First-principles data

Compound  Space group  Case  Functional  Theoretical minimum direct energy gap [eV]  expt.
TiO<sub>2</sub>  Fd-3m, cubic  (110) biaxial strain, ε = -2.25%  PBE0  5.697  unstrained TiO2 (anatase, I41/amd): smallest direct gap = 3.5 eV